First-principles data

Crystal; Space group; Method; Result
BaMnGe; #129; r2SCAN; "n(Ge 4p) per atom summed over filled states 4.1; centroid of the occupied Ge 4p PDOS (EF = 0) -1.96 eV"
BaLa₂H₈; #71; r2SCAN; "n(Ba 5p) per atom summed over filled states 6.0; centre of gravity of the occupied Ba 5p states with respect to the top of the valence band -12.00 eV; n(La 5d) per atom summed over filled states 1.9; centre of gravity of the occupied La 5d states with respect to the top of the valence band -2.51 eV; n(La 4f) per atom summed over filled states 0.2; centre of gravity of the occupied La 4f states with respect to the top of the valence band -1.51 eV"
ZnMnTeO₆; #163; r2SCAN+U; "n(Zn 3d) per atom summed over filled states 9.9; centre of gravity of the occupied Zn 3d states with respect to the top of the valence band -4.11 eV; n(Mn 3d) per atom summed over filled states 4.8; centre of gravity of the occupied Mn 3d states with respect to the top of the valence band -3.75 eV; n(Te 5s) per atom summed over filled states 0.7; centre of gravity of the occupied Te 5s states with respect to the top of the valence band -9.49 eV"
C8H12CuN4O6V2; P21/c; r2SCAN+rVV10; "n(Cu 3d) per atom summed over filled states 9.2; centre of gravity of the occupied Cu 3d states with respect to the top of the valence band -2.22 eV; n(V 3d) per atom summed over filled states 3.0; centre of gravity of the occupied V 3d states with respect to the top of the valence band -3.90 eV; n(C 2p) per atom summed over filled states 2.8; centre of gravity of the occupied C 2p states with respect to the top of the valence band -5.11 eV"
TiSnF6; C2/c; r2SCAN; "n(Ti 3d) per atom summed over filled states 1.7; centre of gravity of the occupied Ti 3d states with respect to the top of the valence band -4.73 eV; n(Sn 5s) per atom summed over filled states 1.8; centre of gravity of the occupied Sn 5s states with respect to the top of the valence band -2.47 eV; n(Sn 5p) per atom summed over filled states 0.7; centre of gravity of the occupied Sn 5p states with respect to the top of the valence band -3.80 eV"
La4CoO8; Cmmm; r2SCAN+U; "n(La 5d) per atom summed over filled states 1.1; centre of gravity of the occupied La 5d states with respect to the top of the valence band -2.54 eV; n(La 4f) per atom summed over filled states 0.2; centre of gravity of the occupied La 4f states with respect to the top of the valence band -1.71 eV; n(Co 3d) per atom summed over filled states 6.9; centre of gravity of the occupied Co 3d states with respect to the top of the valence band -3.67 eV"
Na₃NpSn₂Se₆; #12; r2SCAN+rVV10; "n(Se 4p) per atom summed over filled states 4.7; centroid of the occupied Se 4p PDOS (EF = 0) -2.60 eV"
SrRh₆SiBi₃; #187; r2SCAN; "n(Bi 6p) per atom summed over filled states 3.3; centroid of the occupied Bi 6p PDOS (EF = 0) -3.97 eV"
RaGdCuO₂(BO₃); #100; r2SCAN+U; "n(Gd 5d) per atom summed over filled states 1.2; centre of gravity of the occupied Gd 5d states with respect to the top of the valence band -3.32 eV; n(Gd 4f) per atom summed over filled states 7.1; centre of gravity of the occupied Gd 4f states with respect to the top of the valence band -3.00 eV; n(Cu 3d) per atom summed over filled states 9.2; centre of gravity of the occupied Cu 3d states with respect to the top of the valence band -3.66 eV"
NiSnS; #29; r2SCAN; "n(Ni 3d) per atom summed over filled states 8.8; centroid of the occupied Ni 3d PDOS (EF = 0) -2.14 eV; n(Sn 5s) per atom summed over filled states 1.5; centroid of the occupied Sn 5s PDOS (EF = 0) -7.17 eV; n(Sn 5p) per atom summed over filled states 2.4; n(S 3p) per atom summed over filled states 4.6"
double half-Heusler Ti2FeNiSb2; I-42d; r2SCAN; "n(Ti 3d) per atom summed over filled states 2.9; centre of gravity of the occupied Ti 3d states with respect to the top of the valence band -1.57 eV; n(Fe 3d) per atom summed over filled states 7.2; centre of gravity of the occupied Fe 3d states with respect to the top of the valence band -1.07 eV; n(Ni 3d) per atom summed over filled states 8.9; centre of gravity of the occupied Ni 3d states with respect to the top of the valence band -2.30 eV"
Y₄Sn₃; #220; r2SCAN; "n(Y 4d) per atom summed over filled states 2.0; centroid of the occupied Y 4d PDOS (EF = 0) -2.16 eV; n(Sn 5s) per atom summed over filled states 1.4; centroid of the occupied Sn 5s PDOS (EF = 0) -7.52 eV; n(Sn 5p) per atom summed over filled states 3.2; centroid of the occupied Sn 5p PDOS (EF = 0) -2.12 eV"
ZrTi₂W; #123; r2SCAN; "n(Zr 4d) per atom summed over filled states 3.2; centroid of the occupied Zr 4d PDOS (EF = 0) -1.32 eV; n(Ti 3d) per atom summed over filled states 2.9; centroid of the occupied Ti 3d PDOS (EF = 0) -1.40 eV; n(W 5d) per atom summed over filled states 5.2; centroid of the occupied W 5d PDOS (EF = 0) -1.86 eV"
La₃NS₃; #62; r2SCAN; "n(S 3p) per atom summed over filled states 4.7; centre of gravity of the occupied S 3p states with respect to the top of the valence band -1.89 eV"
Th3Ga2; P4/mbm; r2SCAN; "n(Ga 4p) per atom summed over filled states 2.1; centroid of the occupied Ga 4p PDOS (EF = 0) -1.63 eV"
Tl₄Y₃BiS₈; #166; r2SCAN+rVV10; "n(Tl 6s) per atom summed over filled states 1.9; centre of gravity of the occupied Tl 6s states with respect to the top of the valence band -4.57 eV; n(Tl 6p) per atom summed over filled states 0.9; n(Y 4d) per atom summed over filled states 1.7; n(Bi 6s) per atom summed over filled states 2.0; centre of gravity of the occupied Bi 6s states with respect to the top of the valence band -10.20 eV"